DFT results

When a (10-10) slab of ZrHf<sub>3</sub>N<sub>4</sub> (P6<sub>3</sub>/mmc, no. 194) (Zr (out of Hf<sub>2</sub>ZrN<sub>2</sub>) termination above 2 N (out of Hf<sub>2</sub>N<sub>4</sub>), 2 Hf (out of Hf<sub>2</sub>ZrN<sub>2</sub>), ZrN<sub>2</sub> (out of Hf<sub>2</sub>ZrN<sub>2</sub>), Hf<sub>2</sub>N<sub>2</sub> (out of Hf<sub>2</sub>N<sub>4</sub>), Hf<sub>2</sub>N<sub>2</sub> (out of Hf<sub>2</sub>ZrN<sub>2</sub>) and Hf<sub>2</sub>ZrN<sub>2</sub>) is calculated with DFT-r2SCAN, the direction-averaged surface stress (tensile positive) is 2.1 N/m.
When the (111) surface of B2 PdAl (Pm-3m) (ending in half a plane of Pd over Al) is calculated with DFT-r2SCAN, the direction-averaged surface stress (tensile positive) is 2.4 N/m.
We ran r2SCAN+rVV10 on the (131) surface of Pb6Se5 (C2/m) (ending in Pb over Pb4Se5) and found that its direction-averaged surface stress (tensile positive) is -0.4 N/m.
When a (10-14) slab of TmTlTe<sub>2</sub> (R-3m, no. 166) (Te termination above TlTm) is calculated with r2SCAN+rVV10 (remark: 4f levels left out), the direction-averaged surface stress (tensile positive) is 0.4 N/m.
We ran DFT-r2SCAN on the (111) surface of PtHg2 (P4/mmm) (ending in PtHg2 over PtHg2) and found that its direction-averaged surface stress (tensile positive) is 1.6 N/m.
When a (0001) slab of Y<sub>3</sub>As<sub>2</sub>Te (P-3m1, no. 164) (a half layer of Te termination above Y) is calculated with r2SCAN+rVV10, the direction-averaged surface stress (tensile positive) is 0.3 N/m.
When the (001) surface of ScNiRu (Imma) (ending in half a plane of Ni over Sc) is calculated with DFT-r2SCAN, the direction-averaged surface stress (tensile positive) is 2.3 N/m.
We ran DFT-r2SCAN on a (10-10) slab of AlB2-type YB<sub>2</sub> (P6/mmm, no. 191) (a half layer of Y termination above B) and found that its direction-averaged surface stress (tensile positive) is 1.6 N/m.
We ran DFT-r2SCAN on a (102) slab of Cd<sub>2</sub>OSe (I-42d, no. 122) (Cd termination above Cd<sub>2</sub>O<sub>2</sub>Se<sub>2</sub>) and found that its direction-averaged surface stress (tensile positive) is 0.0 N/m.
When a (001) slab of Pt<sub>3</sub>Co<sub>2</sub> (I4/mmm, no. 139) (Pt termination above Co) is calculated with DFT-r2SCAN, the direction-averaged surface stress (tensile positive) is 1.7 N/m.
When a (100) slab of Fe<sub>2</sub>B<sub>7</sub> (Pbam, no. 55) (Fe termination above 3 B) is calculated with DFT-r2SCAN, the direction-averaged surface stress (tensile positive) is 5.3 N/m.
When the (10-11) surface of Sc2AsSe (R-3m) (ending in half a plane of Se over Sc) is calculated with DFT-r2SCAN, the direction-averaged surface stress (tensile positive) is 0.7 N/m.
When a (010) slab of RuSnS (P2<sub>1</sub>/c, no. 14) (SnS termination above Ru) is calculated with DFT-r2SCAN, the direction-averaged surface stress (tensile positive) is -0.3 N/m.
We ran r2SCAN+rVV10 on a (001) slab of BiTeS (C2/m, no. 12) (Bi termination above TeS) and found that its direction-averaged surface stress (tensile positive) is 0.0 N/m.
When the (001) surface of Ba2Cd2Sb3 (C2/m) (ending in Ba over Sb) is calculated with r2SCAN+rVV10, the direction-averaged surface stress (tensile positive) is 0.2 N/m.
We ran DFT-r2SCAN on the (010) surface of Ag(AsF6)F (Pnma) (ending in 2 F over AgAsF3) and found that its direction-averaged surface stress (tensile positive) is 0.1 N/m.
When a (111) slab of D03 GaFe<sub>3</sub> (Fm-3m, no. 225) (a half layer of Fe termination above Fe and Ga) is calculated with DFT-r2SCAN, the direction-averaged surface stress (tensile positive) is -0.3 N/m.
When the (001) surface of CuAu-I ordered InGaAs2 (P-4m2) (ending in half a plane of Ga over As) is calculated with r2SCAN+rVV10, the direction-averaged surface stress (tensile positive) is 0.0 N/m.
When a (103) slab of SnLaCa (I4/mmm, no. 139) (a half layer of Ca termination above La) is calculated with DFT-r2SCAN, the direction-averaged surface stress (tensile positive) is 0.5 N/m.
When a (211) slab of AlW<sub>3</sub> (Pm-3n, no. 223) (W termination above WAl) is calculated with DFT-r2SCAN, the direction-averaged surface stress (tensile positive) is 3.5 N/m.
We ran DFT-r2SCAN on a (001) slab of beta-FeTiH (Pmma, no. 51) (a half layer of H termination above Ti) and found that its direction-averaged surface stress (tensile positive) is 1.8 N/m.
When a (001) slab of AgSr (Pnma, no. 62) (a half layer of AgSr termination above AgSr, AgSr, AgSr and AgSr) is calculated with DFT-r2SCAN, the direction-averaged surface stress (tensile positive) is 0.3 N/m.
We ran r2SCAN+rVV10 on a (100) slab of Y<sub>2</sub>BaS<sub>4</sub> (Pnma, no. 62) (Ba termination above S) and found that its direction-averaged surface stress (tensile positive) is -0.1 N/m.
We ran DFT-r2SCAN on a (100) slab of BeLiP (P4/nmm, no. 129) (BeLiP termination above BeLiP) and found that its direction-averaged surface stress (tensile positive) is 0.3 N/m.